First-principles data

With GGA-PBEsol, we obtain for a single Cr adatom on Si(111), with one H on each top Si atom (remark: the same calculation in r2SCAN+rVV10 missed its lab check on barriers) an adatom migration barrier for hopping in the most favourable direction of 0.299 eV.
With HSE06-D3(BJ)//r²SCAN+rVV10, we obtain for the reaction O-[C3H9Si]* + Hf(NMe2)4 → O-Hf(NMe2)3* + [C3H9Si]NMe2 (Hf(NMe2)4 = tetrakis(dimethylamido)hafnium) at a full inhibitor layer of hexamethyldisilazane (bound by SiMe3(NHSiMe3) + H* → SiC3H9* + SiC3H11N; 2.5 per nm²), less one molecule per cell, on non-crystalline HfO2 with 6.7 surface OH groups per square nanometer (1.19 nm² cell) (remark: not checked against measurements; one patch of a glass that a learned potential made; other bonds change too) an energy of the adsorbed products relative to the separated reactants of -1.72 eV and a reaction energy from the separated reactants to the separated products of -0.68 eV.
Calculations on an H atom (of a hydroxyl; nearest O at 0.979 and 1.86 Å; its O has Ga at 2.00 Å (which has 4 O), In at 2.05 Å (6 O)) at interstitial H (charge -1; as a hydroxyl; nearest metals Ga at 2.5 Å, In at 2.6 Å, Ga at 2.7 Å, Ga at 3.0 Å and Ga at 3.1 Å) in amorphous indium gallium oxide with an atomic In:Ga ratio of 1:5 with r²SCAN (remark: such values missed their lab check, which had only other elements; a learned potential made the glass; metals trap two of the electrons, and in HSE06 such forms are almost never as stable as charge +1) yield a ²H QCC (C_Q) of 0.248 MHz and a quadrupole asymmetry parameter η of 0.06.
Calculations on gaseous GeMe2(NH2)2 (name: diaminodimethylgermane) with binary-encounter-Bethe (BEB) theory on Hartree-Fock orbitals with an ωB97M-V threshold (remark: not checked against measurements) yield a total electron ionization cross section at 10 eV of 0.154 Å², a total electron ionization cross section at 12 eV of 0.535 Å², a total electron ionization cross section at 15 eV of 1.79 Å², a total electron ionization cross section at 20 eV of 4.93 Å², a total electron ionization cross section at 30 eV of 9.55 Å² and a total electron ionization cross section at 50 eV of 13.4 Å².
Calculations on a Zn atom (bonded to 4 O; 3.16 Å from the defect) at an O vacancy (charge +2; the missing O was bonded to 2 In and 2 Zn; nearest metals In at 2.1 Å, Zn at 2.6 Å, Zn at 2.6 Å, In at 2.7 Å and Zn at 3.2 Å) in amorphous indium zinc oxide with an atomic In:Zn ratio of 1:3 with HSE06 on r²SCAN geometries (remark: such values missed their lab check; a learned potential made the glass; includes a lasting rearrangement of the glass; the sign means little, as η is near 1) yield an electric quadrupole interaction constant C_Q(⁶⁷Zn) of 15.9 MHz.
With HSE, we obtain for LiPt7 (No. 225) (remark: not checked against measurements; this method has a lower state, which isn't used) a Fermi surface area (both spin channels included) of 50.5 Å⁻², a mean Fermi velocity v_F of 6.46 ×10⁵ m/s and a DOS at E_F of 0.924 states/(eV atom).
With PBE0-D3(BJ)/SMD//B3LYP-D4, we obtain for Si–O bond cleavage in SiH3–OSiH3 (hydrogen silsesquioxane cluster model) by F⁻ in aqueous solution (3 further explicit waters, etchant at 1 mol/L, associative path) (remark: this method missed its lab check; the change with temperature is unreliable; rough, as its top isn't a saddle) a log10 of the pseudo-first-order Eyring rate constant per bond in s⁻¹ at 80 °C and 1 mol/L etchant of 1.5.
Calculations on adsorbed TiCl4 on clean InP(110) (coverage 0.68 per nm², intact) with ωB97M-V//r²SCAN+rVV10 (remark: the same calculation in r2SCAN+rVV10 missed its lab check) yield an electronic adsorption energy ΔE_ads, exothermic negative of -1.28 eV.
With r²SCAN+rVV10, we obtain for an Cu self-adatom at a close-packed step on Cu(100), Sb impurities filling alternate edge positions (remark: this method missed its lab check on metal adatoms; the added element's arrangement is assumed; one such structure, met by chance) an adsorption energy from the free atom, once it has entered or rearranged the surface of -4.033 eV.
Calculations on InGaZnO4 (R3m) with Si on 11.1% of the Ga sites (1.4×10²¹ cm⁻³) (crystal with Ga and Zn in separate layers, periodic array of neutral dopants, at the undoped r2SCAN lattice, no spin-orbit coupling) with LAK on r²SCAN geometries (remark: not checked against measurements) yield a number of free electrons donated by each dopant atom of 1.
With r²SCAN, we obtain for oxygen interstitial near the heterointerface of an amorphous HfO2 film on amorphous In3GaZn2O8 (5.8 Å into the amorphous In3GaZn2O8 from interface 2, bonded to 1 O at charge +2, bonded to 1 Ga + 2 In + 1 Zn at charge -2) (remark: one site in one model; the glass itself may hold the carrier; the defect moves or rebonds away from this site; not converged with the cell's size; the same calculation in HSE06 missed its lab check) a defect level (0/-2) above E_V of a-In3GaZn2O8 of 0.69 eV.
With RPBE, we obtain for V_O near the interface of orthorhombic Hf0.5Zr0.5O2 with its (100) face on amorphous SiO2 (5.0 Å into the amorphous SiO2 from interface 1, total charge 0, reaction: Si-Si + H2 → Si-H + H-Si) (remark: one path at one site in one model; may include a change elsewhere in the stack; not checked against measurements) a formation energy of the initial state from the neutral site and gas-phase H2 of 0.17 eV, a saddle-point energy relative to the neutral site and H2 at infinite separation of 2.28 eV and an E_FS − E(site⁰) − E(H2, gas) of -0.50 eV.
With r²SCAN, we obtain for an In atom (bonded to 5 O; 3.43 Å from the defect) at interstitial H (charge +1; as a hydroxyl; nearest metals Zn at 2.4 Å, Zn at 2.6 Å, Zn at 2.9 Å, In at 2.9 Å and In at 3.4 Å) in amorphous indium gallium zinc oxide with an atomic ratio of In:Ga:Zn = 1:1:2 (remark: not checked against measurements; a learned potential made the glass; without the cell's charged background, about 0.2 eV higher per unit of positive charge; with the core hole its sign may differ) an initial-state In 1s core-level shift (CLS) from the mean In binding energy in the defect-free film of 0.19 eV and an initial-state indium 1s core-electron binding energy minus that of the same atom without the defect of 0.09 eV.
Calculations on an adlayer of atomic Nb on Si-terminated NbSi2(10-12) (1.53 nm² cell) with r²SCAN+rVV10//rev-vdW-DF2 (remark: not checked against measurements; the surface itself rearranges; lies above a mixture of thinner and denser layers in rev-vdW-DF2) yield a ΔE_f per adsorbate at 2.6 nm^-2 vs. Nb(s), mean of 0.15 eV.
Calculations on the dissociative attachment of a free electron to SiHClBrI (gas phase, products SiHBrI⁻ and Cl) with CCSD(T)//ωB97X-D3(BJ) (remark: not checked against measurements) yield a thermodynamic energy threshold E_thr at 0 K of 1.83 eV.
With HSE06 on r²SCAN geometries, we obtain for an O atom (bonded to 3 In and 1 Ga; 3.33 Å from the defect) at an O vacancy (charge 0; the missing O was bonded to 1 In and 2 Ga; nearest metals Ga at 1.7 Å, In at 2.0 Å, Ga at 2.1 Å, Ga at 3.0 Å and Zn at 3.3 Å) in a-InGaZnO4 (cooling rate 270 K/ps) (remark: such values missed their lab check; a learned potential made the glass) an oxygen-17 quadrupolar coupling C_Q of 2.65 MHz.
With PBEsol on r²SCAN+rVV10 geometries, we obtain for substitutional Al on the Hf site with a paired O vacancy at the 180° domain boundary on the (010) plane in polar Pca2₁ Hf0.5Zr0.5O2 (with the tetragonal pattern kept and the polar layers in register, cations ordered in planes that alternate along c, charge +1, defect at (0, 0, 0) and (-0.25, -0.25, 0.25) of the non-polar parent's cell, 3-fold O site, one defect per 53 Å² of wall) (remark: not checked against measurements; uncorrected for its images' field, which can attract the wall) an energy difference between the two domains (absolute value) of 0.072 eV.
Calculations on the etch step *AlF2 + *F → AlF3(g) (the Al is an adatom, and takes F from the terrace) on NiAl(110), terrace coverage 1.1 F/nm² (0.92 nm² cell) with rev-vdW-DF2//r²SCAN+rVV10 (remark: not checked against measurements; another form of the site takes a further ligand with no barrier) yield a reaction energy to the separated products of 1.11 eV, an E_rxn to the adsorbed product state of -0.20 eV and a ΔE_reaction (product adsorbed, most stable form found) of -0.74 eV.
With rev-vdW-DF2//r²SCAN+rVV10, we obtain for the etch reaction LiF(s) + CH3OH(g) → Li(OCH3)(g) + HF(g) of bulk LiF (Fm-3m) (remark: only r2SCAN+rVV10 has a lab check's verdict) an energy of the overall reaction per atom removed of 3.43 eV.
With r²SCAN-D4//ωB97X-D3(BJ), we obtain for the dissociative attachment of a free electron to GeCl2I (gas phase, products GeCl2⁻ and I) (remark: not checked against measurements) a thermodynamic energy threshold E_thr at 0 K of -0.53 eV.
Calculations on Ta_6/GaN(10-10) (clean surface) (lowest form found, unreacted with the surface) with rev-vdW-DF2 (remark: the same calculation in r2SCAN+rVV10 missed its lab check; a larger cell may hold a lower, longer shape; rests on an intact structure that is metastable against reacting with the surface; the flat form isn't level) yield an average adatom–adatom binding energy per atom of the cluster, isolated-adatom reference (positive = attractive) of 0.32 eV, a dissociation energy for loss of one atom as an isolated adatom of 0.46 eV, an energy per metal atom referenced to the bulk phase of the metal of 1.66 eV, an E_b = (E_slab + n E_atom − E_cluster/slab)/n of 6.60 eV, an E_4 + E_2 − E_N (adsorbed clusters, N the total number of atoms) of 1.63 eV and an E_3 + E_3 − E_N (adsorbed clusters, N the total number of atoms) of 2.03 eV.
With ωB97X-D3(BJ), we obtain for the product-complex minimum on the gas-phase potential energy surface for the protolysis HfF4 + HCl → HfClF3 + HF (singlet) a scissile Hf–F bond distance of 2.43 angstrom, a Mayer bond order (MBO) of the Hf–F bond cleaved during the reaction of 0.21, a scissile H–Cl bond distance of 2.30 angstrom, a Mayer bond order (MBO) of the H–Cl bond cleaved during the reaction of 0.07, a Hf–Cl distance (bond formed in the reaction) of 2.40 angstrom and a Mayer bond index of the Hf-Cl bond that the reaction creates of 0.90.
With optB88-vdW//rev-vdW-DF2, we obtain for the reaction HI* → H* + I* on N-terminated ε-TaN(10-11) (remark: not checked against measurements) a ΔE of reaction with adsorbates at infinite separation of -2.54 eV.
Calculations on oxygen vacancy in amorphous indium–gallium–zinc oxide (In:Ga:Zn atomic ratio 3:1:2) (168-atom sample no. 3) with HSE06 (relaxed in HSE06) + transition-state theory with r²SCAN prefactors (remark: a learned potential made the glass; not checked against measurements; corrected for the glass's own relaxation) yield a log10 of the defect diffusion coefficient in cm²/s for charge state +2 at 100 °C of -20.5, a log10 of the defect diffusion coefficient in cm²/s for charge state +2 at 200 °C of -16.4, a log10 of the defect diffusion coefficient in cm²/s for charge state +2 at 300 °C of -13.7 and a log10 of the defect diffusion coefficient in cm²/s for charge state +2 at 400 °C of -11.9.